Simulation summary

CoSiTi (space group Pnma)
functional: DFT (PBE)
density of states within about 0.4 eV of the Fermi level: 0.758 states/eV per atom

GaInN2 (space group P3m1)
functional: MACE-MPA-0 (machine-learned potential)
volume: 13.8 Å³/atom

Nb4P5Ta (space group P-6m2), (0001)-plane biaxial strain: +2%
functional: DFT (PBEsol)
energy relative to the unstrained cell: 9.620 meV/atom
mean in-plane stress, positive in tension: 5.027 GPa

SeSiSr3 (space group P3m1), at a pressure of 2 GPa
functional: PET-OMat-S (machine-learned potential)
lowest optical phonon at the zone centre (negative if imaginary): 57.20 cm⁻¹

AlSc2 (space group P6_3/mmc)
functional: DFT (PBEsol)
volume: 20.7 Å³/atom

CrMoNaS4 (space group P2/m)
functional: PET-OMat-S (machine-learned potential)
lowest optical phonon at the zone centre (negative if imaginary): -168.4 cm⁻¹

Al3N7Sc4 (space group R-3m), (0001)-plane biaxial strain: -3%
functional: DFT (r2SCAN)
mean electron mass: 0.37 m_e

HgLuV (space group I4mm)
functional: PET-OMat-S (machine-learned potential)
remark: not the ground state
bulk modulus: 73 GPa